Simulation summary

crystal, symmetry, functional, result
C3H8S2, No. 14, evGW0 from r²SCAN, minimum direct band gap (evGW0) 7.25 eV
Ge4Se3S, P-1, r²SCAN+rVV10, K_0 29 GPa
NaGd4S5, No. 71, r²SCAN, density ρ 6.12 g/cm3; E_compound − E_competing phases -5 meV/atom; cohesive energy 5.40 eV atom⁻¹; DOS at the Fermi level 0.30 per eV per atom
Mn5Ga, No. 65, "r²SCAN+DMFT at 600 K with a fixed double counting, paramagnetic", DMFT bandgap E_g in the PM phase 0.0 eV; highest DMFT-calculated instantaneous local moment along the quantization axis 3.44 Bohr magnetons; largest dynamically screened local magnetic moment along a single axis in the paramagnetic phase (DMFT) 3.18 Bohr magnetons